Simulation summary

isolated slab with 8 metal-atom layers built from bulk P42/nmc HfO₂ in the (100) orientation, Miller indices referred to a 3.6 × 3.6 × 5.2 Å cell, 1 NH₃ adsorbed per 37 Å² surface cell on each side by r2SCAN+rVV10 (remark: not checked against measurements; it may have no barrier to the lower form; only metastable) → spacing between cation layers 1 and 2 (counted from the surface, mean of both faces) 1.407 Å, spacing between cation layers 2 and 3 (counted from the surface, mean of both faces) 2.073 Å, spacing between cation layers 3 and 4 (counted from the surface, mean of both faces) 1.601 Å, spacing between cation layers 4 and 5 (counted from the surface, mean of both faces) 1.969 Å